With DFT-LDA, we obtain for VZr2Se5S (space group Cm) a net magnetic moment of 0.12 μB/atom.
With HSE, we obtain for CHf4NV2 (space group P-3m1) a net magnetic moment of 0.51 μB/atom.
Calculations on CoMoN2 (space group P63/mmc) (cell parameters taken from CdMoN2) with WC yield a net magnetic moment of 0.72 μB/atom.
Calculations on KMnSe2 (space group I-4m2) with r2SCAN+SOC yield a net magnetic moment of 1.00 μB/atom.
Calculations on CoCuNi (space group I4mm) with r²SCAN yield a net magnetic moment of 0.82 μB/atom.
With r2SCAN+rVV10, we obtain for GaIrRuV (space group F-43m) (3 GPa) a net magnetic moment of 0.25 μB/atom.
Calculations on MnO8Sn2Ti (space group Immm) with GGA-PBEsol yield a net magnetic moment of 0.25 μB/atom.
Calculations on CoNi7 (space group Fm-3m) with r²SCAN yield a net magnetic moment of 0.90 μB/atom.
Calculations on V2Al3Zn3 (space group C222) with GGA-PBEsol yield a net magnetic moment of 0.04 μB/atom.
Calculations on Ni4Pt (space group I4/m) with r²SCAN yield a net magnetic moment of 0.70 μB/atom.
Calculations on Co3Ge (space group Pm-3m) with HSE12s yield a net magnetic moment of 1.29 μB/atom.
Calculations on Hf2SbTi (space group P4/mmm) with MS1 yield a net magnetic moment of 0.39 μB/atom.
Calculations on LaMoO4 (space group C2/c) with vdW-DF2 yield a net magnetic moment of 0.16 μB/atom.
Calculations on Co7Ir (space group Fm-3m) (cell parameters taken from IrRh7) with HSE yield a net magnetic moment of 1.97 μB/atom.
Calculations on CaO2V (space group R-3m) with LAK (remark: not the ground state) yield a net magnetic moment of 0.75 μB/atom.
Calculations on AlInMn (space group P42/mmc) with r²SCAN (remark: not the ground state) yield a net magnetic moment of 0.95 μB/atom.
With HSE, we obtain for CsVF3 (space group Pm-3m) a net magnetic moment of 0.00 μB/atom.
Calculations on BaF6V2 (space group P-31m) with r²SCAN (remark: not the ground state) yield a net magnetic moment of 0.67 μB/atom.
Calculations on CrO2Sn (space group P63/mmc) (ε_biax = +0.75% in the (11-20) plane) with r²SCAN yield a net magnetic moment of 0.75 μB/atom.
With HSE, we obtain for AlFe (space group Imma) (2 GPa) (remark: doubtful: it relaxed to a cell whose proportions differ from the given one's by over 8%) a net magnetic moment of 1.25 μB/atom.
Calculations on NbReSeTe3 (space group P3m1) with DFT-LDA (remark: doubtful: a missing or small moment may come from starting with too little spin, or none) yield a net magnetic moment of 0.00 μB/atom.
Calculations on B2CoLa2NiRh4 (space group I4/mmm) with rev-vdW-DF2 yield a net magnetic moment of 0.05 μB/atom.
With HSE, we obtain for FeBe3 (space group P4/mmm) (-1.6% uniaxial strain along [110]) (remark: not the ground state; doubtful: it relaxed to a cell whose proportions differ from the given one's by over 8%) a net magnetic moment of 0.00 μB/atom.
Calculations on CoCu (space group Pm-3m) with r2SCAN+SOC yield a net magnetic moment of 0.88 μB/atom.
Experimentally, unstrained HfCo3 (C15, Fd-3m) has a saturation moment per atom of 0.09 μB. With DFT-LDA, we obtain for HfCo3 (space group Pm-3m) (on the lattice of HfIr3) a net magnetic moment of 0.69 μB/atom.
With GGA-PBEsol, we obtain for FeNi10Pt (space group C2/m) (-1.6% uniaxial strain parallel to [010]) a net magnetic moment of 0.78 μB/atom.
Calculations on V2S3Te (space group P3m1) (on the lattice of Ge2S3Te) with rSCAN yield a net magnetic moment of 0.39 μB/atom.
In experiments on Co0.25Ni0.75 (alloy, Fm-3m), the saturation moment per atom is 0.89 μB. Calculations on L12 CoNi3 (space group Pm-3m) with OFR2 yield a net magnetic moment of 0.92 μB/atom.
Calculations on CeCuSeTe (space group R-3m) with HSE yield a net magnetic moment of 0.25 μB/atom.
Calculations on BiMn2Rh2Sb (space group P-4m2) with HSE yield a net magnetic moment of 1.34 μB/atom.
With GGA-PBEsol, we obtain for BaCaV2Ni2Sb4 (space group C222) a net magnetic moment of 0.24 μB/atom.
Calculations on AlNi2Pd (space group P4/mmm) (7.5 GPa) with GGA-PBEsol yield a net magnetic moment of 0.15 μB/atom.